crystal & symmetry & system & method & remark & result \\
\hline
La4GeBiTe2 & P2/m & Gd substituting for La (next to 1 Bi, 2 Ge and 3 Te), 1 in 16 & DFT (PBEsol) & - & density of states within about 0.4 eV of the Fermi level 0.484 states/eV per atom; spin polarisation near the Fermi level -28.44 %; net spin moment of the cell 6.955 μB; largest spin moment on one atom 6.964 μB \\
MnNiSTe & R3m, no. 160 & neutral vacant Te site, supercell of 28 atoms & r2SCAN+rVV10 & doubtful: the cells may be in different spin or electronic states, so their differences needn't come from the stated change & density of states within about 0.4 eV of the Fermi level 0.439 states/eV per atom; spin polarisation near the Fermi level 44.16 %; net spin moment of the cell 29 μB \\
Al4Hf2ZrC6 & R-3m, no. 166 & neutral vacant Zr site, supercell of 52 atoms & DFT (PBEsol) & - & density of states within about 0.4 eV of the Fermi level 0.269 states/eV per atom \\
Mn2Fe3Co2Ni3 & Pm, no. 6 & neutral vacant Mn site (next to 2 Co, 1 Fe, 3 Mn and 6 Ni), supercell of 30 atoms & HSE06 hybrid DFT & - & density of states within about 0.4 eV of the Fermi level 0.349 states/eV per atom; spin polarisation near the Fermi level -39.42 %; net spin moment of the cell 62.18 μB; largest spin moment on one atom 3.807 μB \\
InSn3Se4 & P4/mmm, no. 123 & - & r2SCAN meta-GGA & - & density of states within about 0.4 eV of the Fermi level 0.198 states/eV per atom \\
SrLa5Au6 & Cmmm, no. 65 & - & SG4 & - & density of states within about 0.4 eV of the Fermi level 0.856 states/eV per atom \\
VIr2Te6 & C2/m, no. 12 & - & r2SCAN meta-GGA & - & density of states within about 0.4 eV of the Fermi level 0.421 states/eV per atom; spin polarisation near the Fermi level 14.72 %; largest spin moment on one atom 2.088 μB \\
Ta2Pd & P4/nmm, no. 129 & neutral B interstitial, supercell of 24 atoms & mBEEF & - & density of states within about 0.4 eV of the Fermi level 0.723 states/eV per atom \\
TiBi2FeO6 & R3, no. 146 & - & DFT (PBEsol) & - & density of states within about 0.4 eV of the Fermi level 0.377 states/eV per atom; spin polarisation near the Fermi level -92.37 %; largest spin moment on one atom 3.409 μB \\
La2InBi5 & Cmmm, no. 65 & Ge substitutional on In, site fraction 1/4 & DFT (PBEsol) & - & density of states within about 0.4 eV of the Fermi level 0.571 states/eV per atom \\
Nb5Si3 & P63/mcm & Ni substituting for Si, 1 in 12 & r2SCAN meta-GGA & - & density of states within about 0.4 eV of the Fermi level 0.646 states/eV per atom \\
Y8GeTe3Se3 & R-3m & - & r2SCAN+D3(BJ) & - & density of states within about 0.4 eV of the Fermi level 0.429 states/eV per atom \\
Au3Ag7Al & P3, no. 143 & neutral vacant Ag site (next to 9 Ag and 3 Au), supercell of 33 atoms & r2SCAN+D3(BJ)-ATM & - & density of states within about 0.4 eV of the Fermi level 0.267 states/eV per atom \\
Fe12Ga3Ge & Imm2, no. 44 & - & DFT (PBEsol) & - & density of states within about 0.4 eV of the Fermi level 0.784 states/eV per atom; spin polarisation near the Fermi level -8.72 %; largest spin moment on one atom 2.164 μB; energy of mixing from Fe3Ge and Fe3Ga in the P63/mmc structure -4.948 meV/atom \\
LaZn5Ga7 & C2, no. 5 & neutral O interstitial, supercell of 26 atoms & DFT-LDA & - & density of states within about 0.4 eV of the Fermi level 0.354 states/eV per atom \\
TiNbCSn & P-6m2, no. 187 & - & DFT (PBEsol) & - & density of states within about 0.4 eV of the Fermi level 0.522 states/eV per atom \\
Ga3AlSb4 & I222, no. 23 & - & r2SCAN meta-GGA & - & density of states within about 0.4 eV of the Fermi level 0.354 states/eV per atom \\
La6IrP2Se3 & P-1, no. 2 & Cl substitutional on Se (site 2 of 2), site fraction 1/9 & HSE06 hybrid DFT & - & density of states within about 0.4 eV of the Fermi level 0.451 states/eV per atom \\
La4P3F & Cmmm & O substituting for P (site 1 of 2), 1 in 12 & r2SCAN+SOC & - & density of states within about 0.4 eV of the Fermi level 0.425 states/eV per atom \\
WPt2 & Immm & In substituting for Pt, 25% In & SCAN+rVV10 & - & density of states within about 0.4 eV of the Fermi level 0.570 states/eV per atom \\
PuNTe & P4/nmm, no. 129 & neutral vacant Pu site, supercell of 24 atoms & SOGGA11 & - & density of states within about 0.4 eV of the Fermi level 1.550 states/eV per atom; spin polarisation near the Fermi level 60.29 %; net spin moment of the cell 23.36 μB; largest spin moment on one atom 3.884 μB \\
TaHg3 & Pm-3m, no. 221 & - & BLYP & - & density of states within about 0.4 eV of the Fermi level 0.448 states/eV per atom \\
La8P3NTe4 & R-3m, no. 166 & neutral Te interstitial, supercell of 32 atoms & DFT (PBEsol) & - & density of states within about 0.4 eV of the Fermi level 0.313 states/eV per atom \\
Ti2SnN & P63/mmc, no. 194 & - & DFT-LDA & - & density of states within about 0.4 eV of the Fermi level 0.650 states/eV per atom \\
Fe12B5Si & Immm, no. 71 & - & HSE06 hybrid DFT & - & density of states within about 0.4 eV of the Fermi level 0.278 states/eV per atom; spin polarisation near the Fermi level -21.56 %; largest spin moment on one atom 2.933 μB \\
TiNiC & P-62m & Si substituting for C (next to 3 Ni and 6 Ti), 1 in 9 & SOGGA & - & density of states within about 0.4 eV of the Fermi level 0.530 states/eV per atom \\
Ta4WC2N3 & Cm, no. 8 & - & HSEsol & - & density of states within about 0.4 eV of the Fermi level 0.278 states/eV per atom \\
Ta4AlC3 MAX phase & - & - & HISS & - & density of states within about 0.4 eV of the Fermi level 0.269 states/eV per atom \\
TiZr3Pd2 & P4mm & - & r2SCAN-L & - & density of states within about 0.4 eV of the Fermi level 0.792 states/eV per atom \\
NbPtCu & P-6m2, no. 187 & - & optPBE-vdW & - & density of states within about 0.4 eV of the Fermi level 0.629 states/eV per atom \\
BaMgAu2Ga & I-4m2 & neutral Mg-on-Au antisite, 25-atom cell & HSE06 hybrid DFT & - & density of states within about 0.4 eV of the Fermi level 0.465 states/eV per atom \\
Ba4N2F & R-3m, no. 166 & - & DFT-LDA & - & density of states within about 0.4 eV of the Fermi level 0.269 states/eV per atom \\